First-principles data

Calculations on C$_5$H$_5$CdCl$_3$N$_4$ (space group P2$_1$/c, No. 14) with r²SCAN+rVV10 shifted to the HSE06 gap yield a photon energy at which the direct absorption coefficient reaches 1 μm⁻¹ of 4.39 eV, a theoretical E$_{onset}$ − E$_g$ of 0.08 eV, a photon energy at which the direct absorption coefficient reaches 10 μm⁻¹ of 4.63 eV, an absorption coefficient at 589 nm from direct transitions of 0.00 per μm and a theoretical maximum power conversion efficiency of a 0.5 μm thick solar cell from direct absorption of 0.0 %. Calculations on KCo4(PO4)3 (space group Pnnm) with r²SCAN+U shifted to the HSE06 gap yield a photon energy at which the direct absorption coefficient reaches 1 μm⁻¹ of 4.81 eV, a theoretical E$_{onset}$ − E$_g$ of 0.49 eV, a photon energy at which the direct absorption coefficient reaches 10 μm⁻¹ of 5.99 eV, an absorption coefficient at 589 nm from direct transitions of 0.00 per μm and a theoretical maximum power conversion efficiency of a 0.5 μm thick solar cell from direct absorption of 0.0 %. With r²SCAN shifted to the HSE06 gap, we obtain for Al$_2$Ba$_4$NaB$_8$O$_{18}$Cl$_3$ (space group P4$_2$nm, No. 102) a photon energy at which the direct absorption coefficient reaches 1 μm⁻¹ of 7.04 eV, a theoretical E$_{onset}$ − E$_g$ of 0.95 eV, a photon energy at which the direct absorption coefficient reaches 10 μm⁻¹ of 7.64 eV, an absorption coefficient at 589 nm from direct transitions of 0.00 per μm and a theoretical maximum power conversion efficiency of a 0.5 μm thick solar cell from direct absorption of 0.0 %. With r²SCAN shifted to the HSE06 gap, we obtain for Ga$_4$CO$_4$ (space group Cmc2$_1$, No. 36) a photon energy at which the direct absorption coefficient reaches 1 μm⁻¹ of 4.23 eV, a theoretical E$_{onset}$ − E$_g$ of 0.03 eV, a photon energy at which the direct absorption coefficient reaches 10 μm⁻¹ of 4.86 eV, an absorption coefficient at 589 nm from direct transitions of 0.00 per μm and a theoretical maximum power conversion efficiency of a 0.5 μm thick solar cell from direct absorption of 0.0 %. With r²SCAN+rVV10 shifted to the HSE06 gap, we obtain for C$_{19}$H$_{24}$N$_4$O$_2$ (space group P1, No. 1) a photon energy at which the direct absorption coefficient reaches 1 μm⁻¹ of 5.00 eV, a theoretical E$_{onset}$ − E$_g$ of 0.13 eV, a photon energy at which the direct absorption coefficient reaches 10 μm⁻¹ of 5.43 eV, an absorption coefficient at 589 nm from direct transitions of 0.00 per μm and a theoretical maximum power conversion efficiency of a 0.5 μm thick solar cell from direct absorption of 0.0 %. With r²SCAN+U+rVV10 shifted to the HSE06 gap, we obtain for Ti$_2$CsCl$_7$ (space group P2/c, No. 13) a photon energy at which the direct absorption coefficient reaches 1 μm⁻¹ of 2.95 eV, a theoretical E$_{onset}$ − E$_g$ of 0.09 eV, a photon energy at which the direct absorption coefficient reaches 10 μm⁻¹ of 4.65 eV, an absorption coefficient at 589 nm from direct transitions of 0.00 per μm and a theoretical maximum power conversion efficiency of a 0.5 μm thick solar cell from direct absorption of 3.0 %. With r²SCAN+rVV10 shifted to the HSE06 gap, we obtain for trigonal LiAgNpCl₆ (space group P3̄1c) a photon energy at which the direct absorption coefficient reaches 1 μm⁻¹ of 3.09 eV, a theoretical E$_{onset}$ − E$_g$ of 0.02 eV, a photon energy at which the direct absorption coefficient reaches 10 μm⁻¹ of 3.61 eV, an absorption coefficient at 589 nm from direct transitions of 0.00 per μm and a theoretical maximum power conversion efficiency of a 0.5 μm thick solar cell from direct absorption of 3.5 %. With r²SCAN shifted to the HSE06 gap, we obtain for EuFrO$_2$ (space group P6$_3$/mmc, No. 194) a photon energy at which the direct absorption coefficient reaches 1 μm⁻¹ of 3.40 eV, a theoretical E$_{onset}$ − E$_g$ of 0.38 eV, a photon energy at which the direct absorption coefficient reaches 10 μm⁻¹ of 3.68 eV, an absorption coefficient at 589 nm from direct transitions of 0.00 per μm and a theoretical maximum power conversion efficiency of a 0.5 μm thick solar cell from direct absorption of 1.4 %. Calculations on Pb$_2$TlCl$_5$ (space group P2$_1$/c, No. 14) with r²SCAN shifted to the HSE06 gap+SOC yield a photon energy at which the direct absorption coefficient reaches 1 μm⁻¹ of 3.71 eV, a theoretical E$_{onset}$ − E$_g$ of 0.06 eV, a photon energy at which the direct absorption coefficient reaches 10 μm⁻¹ of 3.98 eV, an absorption coefficient at 589 nm from direct transitions of 0.00 per μm and a theoretical maximum power conversion efficiency of a 0.5 μm thick solar cell from direct absorption of 0.5 %. Calculations on KGaSe$_2$O$_6$ (space group Pnma, No. 62) with r²SCAN shifted to the HSE06 gap yield a photon energy at which the direct absorption coefficient reaches 1 μm⁻¹ of 5.31 eV, a theoretical E$_{onset}$ − E$_g$ of 0.18 eV, a photon energy at which the direct absorption coefficient reaches 10 μm⁻¹ of 5.82 eV, an absorption coefficient at 589 nm from direct transitions of 0.00 per μm and a theoretical maximum power conversion efficiency of a 0.5 μm thick solar cell from direct absorption of 0.0 %. With r²SCAN+rVV10 shifted to the HSE06 gap, we obtain for C13H22O (space group P21) a photon energy at which the direct absorption coefficient reaches 1 μm⁻¹ of 6.79 eV, a theoretical E$_{onset}$ − E$_g$ of 1.44 eV, a photon energy at which the direct absorption coefficient reaches 10 μm⁻¹ of 7.30 eV, an absorption coefficient at 589 nm from direct transitions of 0.00 per μm and a theoretical maximum power conversion efficiency of a 0.5 μm thick solar cell from direct absorption of 0.0 %. With r²SCAN shifted to the HSE06 gap, we obtain for Al$_3$LaCaO$_7$ (space group Cmm2, No. 35) a photon energy at which the direct absorption coefficient reaches 1 μm⁻¹ of 6.28 eV, a theoretical E$_{onset}$ − E$_g$ of 0.23 eV, a photon energy at which the direct absorption coefficient reaches 10 μm⁻¹ of 6.85 eV, an absorption coefficient at 589 nm from direct transitions of 0.00 per μm and a theoretical maximum power conversion efficiency of a 0.5 μm thick solar cell from direct absorption of 0.0 %. Calculations on C$_4$H$_{11}$NO$_2$ (space group P2$_1$/c, No. 14) with r²SCAN+rVV10 shifted to the HSE06 gap yield a photon energy at which the direct absorption coefficient reaches 1 μm⁻¹ of 7.51 eV, a theoretical E$_{onset}$ − E$_g$ of 0.63 eV, a photon energy at which the direct absorption coefficient reaches 10 μm⁻¹ of 7.83 eV, an absorption coefficient at 589 nm from direct transitions of 0.00 per μm and a theoretical maximum power conversion efficiency of a 0.5 μm thick solar cell from direct absorption of 0.0 %. With r²SCAN shifted to the HSE06 gap, we obtain for Mg$_3$B$_7$O$_{13}$F boracite a photon energy at which the direct absorption coefficient reaches 1 μm⁻¹ of 7.64 eV, a theoretical E$_{onset}$ − E$_g$ of 0.58 eV, a photon energy at which the direct absorption coefficient reaches 10 μm⁻¹ of 8.49 eV, an absorption coefficient at 589 nm from direct transitions of 0.00 per μm and a theoretical maximum power conversion efficiency of a 0.5 μm thick solar cell from direct absorption of 0.0 %. With r²SCAN shifted to the HSE06 gap, we obtain for TbNaP$_2$S$_6$ (space group P$\bar{1}$, No. 2) (remark: 4f levels left out) a photon energy at which the direct absorption coefficient reaches 1 μm⁻¹ of 3.76 eV, a theoretical E$_{onset}$ − E$_g$ of 0.19 eV, a photon energy at which the direct absorption coefficient reaches 10 μm⁻¹ of 4.20 eV, an absorption coefficient at 589 nm from direct transitions of 0.00 per μm and a theoretical maximum power conversion efficiency of a 0.5 μm thick solar cell from direct absorption of 0.5 %. Calculations on CoSrF$_5$ (space group C2/c, No. 15) with r²SCAN+U shifted to the HSE06 gap yield a photon energy at which the direct absorption coefficient reaches 1 μm⁻¹ of 4.94 eV, a theoretical E$_{onset}$ − E$_g$ of 0.57 eV, a photon energy at which the direct absorption coefficient reaches 10 μm⁻¹ of 5.45 eV, an absorption coefficient at 589 nm from direct transitions of 0.00 per μm and a theoretical maximum power conversion efficiency of a 0.5 μm thick solar cell from direct absorption of 0.0 %. Calculations on C$_{10}$H$_{13}$NO$_6$ (space group P1, No. 1) with r²SCAN+rVV10 shifted to the HSE06 gap yield a photon energy at which the direct absorption coefficient reaches 1 μm⁻¹ of 5.50 eV, a theoretical E$_{onset}$ − E$_g$ of 0.09 eV, a photon energy at which the direct absorption coefficient reaches 10 μm⁻¹ of 5.80 eV, an absorption coefficient at 589 nm from direct transitions of 0.00 per μm and a theoretical maximum power conversion efficiency of a 0.5 μm thick solar cell from direct absorption of 0.0 %. Calculations on YNdI$_6$ (space group C2, No. 5) with r²SCAN+rVV10 shifted to the HSE06 gap (remark: 4f levels left out) yield a photon energy at which the direct absorption coefficient reaches 1 μm⁻¹ of 3.84 eV, a theoretical E$_{onset}$ − E$_g$ of 0.42 eV, a photon energy at which the direct absorption coefficient reaches 10 μm⁻¹ of 4.01 eV, an absorption coefficient at 589 nm from direct transitions of 0.00 per μm and a theoretical maximum power conversion efficiency of a 0.5 μm thick solar cell from direct absorption of 0.3 %. With r²SCAN shifted to the HSE06 gap, we obtain for YTl$_2$NaF$_6$ (space group C2/m, No. 12) a photon energy at which the direct absorption coefficient reaches 1 μm⁻¹ of 5.50 eV, a theoretical E$_{onset}$ − E$_g$ of 0.03 eV, a photon energy at which the direct absorption coefficient reaches 10 μm⁻¹ of 5.79 eV, an absorption coefficient at 589 nm from direct transitions of 0.00 per μm and a theoretical maximum power conversion efficiency of a 0.5 μm thick solar cell from direct absorption of 0.0 %. With r²SCAN+rVV10 shifted to the HSE06 gap, we obtain for C$_5$H$_{13}$Cl$_3$N$_2$Zn (space group P2$_1$, No. 4) a photon energy at which the direct absorption coefficient reaches 1 μm⁻¹ of 6.80 eV, a theoretical E$_{onset}$ − E$_g$ of 0.10 eV, a photon energy at which the direct absorption coefficient reaches 10 μm⁻¹ of 7.06 eV, an absorption coefficient at 589 nm from direct transitions of 0.00 per μm and a theoretical maximum power conversion efficiency of a 0.5 μm thick solar cell from direct absorption of 0.0 %. Calculations on AlRaSi$_5$O$_2$N$_7$ (space group P1, No. 1) with r²SCAN shifted to the HSE06 gap yield a photon energy at which the direct absorption coefficient reaches 1 μm⁻¹ of 5.92 eV, a theoretical E$_{onset}$ − E$_g$ of 0.79 eV, a photon energy at which the direct absorption coefficient reaches 10 μm⁻¹ of 6.34 eV, an absorption coefficient at 589 nm from direct transitions of 0.00 per μm and a theoretical maximum power conversion efficiency of a 0.5 μm thick solar cell from direct absorption of 0.0 %. Calculations on BeIn2S4 (space group I-42m) with r²SCAN shifted to the HSE06 gap yield a photon energy at which the direct absorption coefficient reaches 1 μm⁻¹ of 2.80 eV, a theoretical E$_{onset}$ − E$_g$ of 0.05 eV, a photon energy at which the direct absorption coefficient reaches 10 μm⁻¹ of 3.71 eV, an absorption coefficient at 589 nm from direct transitions of 0.00 per μm and a theoretical maximum power conversion efficiency of a 0.5 μm thick solar cell from direct absorption of 6.9 %. Calculations on SnMgK$_2$Se$_4$ (space group I$\bar{4}$2m, No. 121) with r²SCAN+rVV10 shifted to the HSE06 gap yield a photon energy at which the direct absorption coefficient reaches 1 μm⁻¹ of 3.01 eV, a theoretical E$_{onset}$ − E$_g$ of 0.07 eV, a photon energy at which the direct absorption coefficient reaches 10 μm⁻¹ of 3.33 eV, an absorption coefficient at 589 nm from direct transitions of 0.00 per μm and a theoretical maximum power conversion efficiency of a 0.5 μm thick solar cell from direct absorption of 4.3 %. Calculations on SrBiNbO6 (space group P-31c) with r²SCAN shifted to the HSE06 gap yield a photon energy at which the direct absorption coefficient reaches 1 μm⁻¹ of 3.18 eV, a theoretical E$_{onset}$ − E$_g$ of 0.18 eV, a photon energy at which the direct absorption coefficient reaches 10 μm⁻¹ of 3.76 eV, an absorption coefficient at 589 nm from direct transitions of 0.00 per μm and a theoretical maximum power conversion efficiency of a 0.5 μm thick solar cell from direct absorption of 2.7 %.